DFT results

Cs2GeI4 (space group I4/mmm), (100) surface, 8.7 Å film | HSEsol | electron affinity: 3.7 eV
PdSe6I2, As dopant on a Se site (site 2 of 3) in a sheet, 1 in 24 | r2SCAN+D3(BJ) | electron affinity: 4.9 eV
CaMnF6 (space group C2/m, monoclinic), (010)-oriented surface, 8.6 Å film | PET-OMat-S (machine-learned potential) | γ_surf: 0.6 J/m²
Hf3Si (space group I-4, tetragonal), (100)-oriented surface, 10.8 Å film | DFT-HSE06 (remark: doubtful: it includes the strain energy of another functional's geometry) | γ_surf: 2.1 J/m²